r²SCAN+rVV10 shifted to the HSE06 gap predicts that SrYAuTe3 in P21/m has an index of refraction along b at a wavelength of 589 nm of 3.34, a n(589 nm) nearly ⊥ ab of 3.42 and an index of refraction at 6° to the a-axis for a wavelength of 589 nm of 3.55.
r²SCAN+rVV10 shifted to the HSE06 gap gives rhombohedral Ba2AsAt in R-3m a refractive index at 589 nm (E ⊥ c) of 2.86 and a refractive index for 589 nm light polarised parallel to the c-axis of 2.81.
r²SCAN shifted to the HSE06 gap+SOC predicts that tetragonal Ba2Sr2Bi2O in I4/mmm has a refractive index at 589 nm (E ⊥ c) of 3.44 and a refractive index for 589 nm light polarised parallel to the c-axis of 3.89.
r²SCAN+rVV10 shifted to the HSE06 gap predicts that FrRb2Au3Sb2 in R-3m has a refractive index at 589 nm (E ⊥ c) of 4.02 and a refractive index for 589 nm light polarised parallel to the c-axis of 4.05.
r²SCAN+U shifted to the HSE06 gap predicts that orthorhombic Mn2GeO4 in Pbam has a RI at 589 nm (along a) of 2.05, an index of refraction along b at a wavelength of 589 nm of 2.02 and a refractive index for 589 nm light polarised parallel to the c-axis of 2.04. Experimentally, it has a refractive index of 2.04 (high-pressure form, orthorhombic, mean index).
r²SCAN shifted to the HSE06 gap gives trigonal AcRhTeO6 in P312 a refractive index at 589 nm (E ⊥ c) of 2.12 and a refractive index for 589 nm light polarised parallel to the c-axis of 1.98.
r²SCAN shifted to the HSE06 gap+SOC gives CsRb3Mg2Pb2 in Pm an index of refraction at 52° to the a-axis for a wavelength of 589 nm of 2.71, an index of refraction along b at a wavelength of 589 nm of 2.98 and a n (λ = 589 nm, E at 37° to c) of 2.15.
r²SCAN shifted to the HSE06 gap gives Na2HI in P4/nmm a refractive index at 589 nm (E ⊥ c) of 1.84 and a refractive index for 589 nm light polarised parallel to the c-axis of 1.85.
r²SCAN+rVV10 shifted to the HSE06 gap predicts that monoclinic Cs2Ag2NpSe4 in C2/m has a n(589 nm) nearly ⊥ ab of 2.49, a refractive index at 589 nm nearly normal to the ac plane of 2.82 and an index of refraction at 7° to the a-axis for a wavelength of 589 nm of 3.03.
r²SCAN+rVV10 shifted to the HSE06 gap gives monoclinic CsRbTl2Cl4 in P2/m a refractive index at 589 nm normal to the bc plane of 1.83, an index of refraction along b at a wavelength of 589 nm of 1.84 and a refractive index for 589 nm light polarised parallel to the c-axis of 1.84.
r²SCAN+rVV10 shifted to the HSE06 gap predicts that Ba3P2O2S6 in P-3m1 has a refractive index at 589 nm (E ⊥ c) of 2.18 and a refractive index for 589 nm light polarised parallel to the c-axis of 2.05.
r²SCAN shifted to the HSE06 gap predicts that monoclinic Ga2Si2O7 in P21/c has an index of refraction at 589 nm approximately perpendicular to the bc-plane of 1.69, an index of refraction along b at a wavelength of 589 nm of 1.71 and a n (λ = 589 nm, E at 6° to c) of 1.72.
r²SCAN+U shifted to the HSE06 gap predicts that orthorhombic BaLa3Ni2O8 in Amm2 has a RI at 589 nm (along a) of 1.91, an index of refraction along b at a wavelength of 589 nm of 2.19 and a refractive index for 589 nm light polarised parallel to the c-axis of 2.34.
r²SCAN+rVV10 shifted to the HSE06 gap gives monoclinic Na3Ac2UTe6 in C2/m a n (λ = 589 nm, E at 39° to c) of 2.51, a refractive index at 589 nm for light polarized at 55° to b of 2.69 and a refractive index at 589 nm for light polarized at 35° to b of 2.74.
r²SCAN+rVV10 shifted to the HSE06 gap gives rhombohedral K3La3ZrSe8 in R-3m a refractive index at 589 nm (E ⊥ c) of 2.64 and a refractive index for 589 nm light polarised parallel to the c-axis of 2.34.
r²SCAN shifted to the HSE06 gap predicts that tetragonal NaCmMo2O8 in I-4 has a refractive index at 589 nm (E ⊥ c) of 2.16 and a refractive index for 589 nm light polarised parallel to the c-axis of 2.10.
r²SCAN+U+rVV10 shifted to the HSE06 gap gives tetragonal KMnBrCl2 in P4/mmm a refractive index at 589 nm (E ⊥ c) of 1.80 and a refractive index for 589 nm light polarised parallel to the c-axis of 1.84.
r²SCAN shifted to the HSE06 gap predicts that orthorhombic NaYbSiO4 in Pnma has a RI at 589 nm (along a) of 1.64, an index of refraction along b at a wavelength of 589 nm of 1.62 and a refractive index for 589 nm light polarised parallel to the c-axis of 1.61.
r²SCAN shifted to the HSE06 gap gives monoclinic BaErReN4 in P21/m an index of refraction along b at a wavelength of 589 nm of 2.41, a n(589 nm, E ⊥ ab) of 2.46 and a RI at 589 nm (along a) of 2.56.
r²SCAN+rVV10 shifted to the HSE06 gap gives tetragonal Cs2CaCdBi2 in P-4m2 a refractive index at 589 nm (E ⊥ c) of 3.73 and a refractive index for 589 nm light polarised parallel to the c-axis of 3.68.
r²SCAN+rVV10 shifted to the HSE06 gap predicts that triclinic C17H12N2 in P-1 has a n (λ = 589 nm, E at 37° to c) of 1.55, a refractive index at 589 nm for light polarized at 33° to b of 1.90 and a n (λ = 589 nm, E at 59° to c) of 2.40.
r²SCAN+U shifted to the HSE06 gap gives DyCrO3 in Pnma a RI at 589 nm (along a) of 2.16, an index of refraction along b at a wavelength of 589 nm of 2.12 and a refractive index for 589 nm light polarised parallel to the c-axis of 2.14.
r²SCAN shifted to the HSE06 gap predicts that tetragonal BaLa2ZnS5 in I4/mcm has a refractive index at 589 nm (E ⊥ c) of 2.64 and a refractive index for 589 nm light polarised parallel to the c-axis of 2.60.
r²SCAN+rVV10 shifted to the HSE06 gap predicts that Na3Nd3ZrSe8 in R-3m has a refractive index at 589 nm (E ⊥ c) of 2.87 and a refractive index for 589 nm light polarised parallel to the c-axis of 2.53.
r²SCAN+rVV10 shifted to the HSE06 gap predicts that MnN2Cl2 in C2/m has a n (λ = 589 nm, E at 40° to c) of 1.63, an index of refraction along b at a wavelength of 589 nm of 1.65 and an index of refraction at 33° to the a-axis for a wavelength of 589 nm of 1.71.
r²SCAN shifted to the HSE06 gap predicts that trigonal CsLuMo2O8 in P-3m1 has a refractive index at 589 nm (E ⊥ c) of 1.81 and a refractive index for 589 nm light polarised parallel to the c-axis of 1.84.
r²SCAN shifted to the HSE06 gap gives tetragonal YbAgF4 in I4/mcm a refractive index at 589 nm (E ⊥ c) of 1.66 and a refractive index for 589 nm light polarised parallel to the c-axis of 1.78.
r²SCAN shifted to the HSE06 gap gives monoclinic CuPd3F9 in Cc an index of refraction along b at a wavelength of 589 nm of 2.15, a refractive index for 589 nm light polarised parallel to the c-axis of 2.23 and a refractive index at 589 nm normal to the bc plane of 2.39.
r²SCAN+U shifted to the HSE06 gap gives rhombohedral MnSi(BO3)2 in R-3 a refractive index at 589 nm (E ⊥ c) of 1.78 and a refractive index for 589 nm light polarised parallel to the c-axis of 1.72.
r²SCAN+rVV10 shifted to the HSE06 gap predicts that RaMn2Sb2 in I4/mmm has a refractive index at 589 nm (E ⊥ c) of 3.79 and a refractive index for 589 nm light polarised parallel to the c-axis of 4.52.
r²SCAN+rVV10 shifted to the HSE06 gap predicts that Ge2BrF4 in C2 has an index of refraction along b at a wavelength of 589 nm of 1.80, an index of refraction at 20° to the a-axis for a wavelength of 589 nm of 1.81 and a n (λ = 589 nm, E at 31° to c) of 1.86.
r²SCAN+U shifted to the HSE06 gap predicts that triclinic FePa(PO4)2 in P-1 has a refractive index at 589 nm for light polarized at 58° to b of 1.75, an index of refraction at 29° to the a-axis for a wavelength of 589 nm of 1.76 and a n(589 nm) nearly ⊥ ab of 1.81.